Computed values

Compound & Space group & System & Method & Result & experimental value \\
\hline
Nb$_2$AsP(100) & Pmm2 & slab thickness = 8.4 Å & PET-OMAD-S (machine-learned potential) & surface energy 2.41 J/m2 & - \\
rock salt HfC(110) & - & slab thickness = 6.6 Å & r2SCAN & surface energy 3.68 J/m2 & HfC (phase not stated): mean surface energy = 1.825 J/m² (1773 K, multiphase equilibrium) \\
Ti$_2$IrCo$_2$Al(010) & Amm2 & slab thickness = 7.5 Å & PBEsol & density of states within about 0.2 eV of the Fermi level 0.823 states/eV per atom & - \\
KNaF$_2$ & R$\bar{3}$m & - & SevenNet-l3i5 (machine-learned potential) & formation energy -2.74 eV/atom & - \\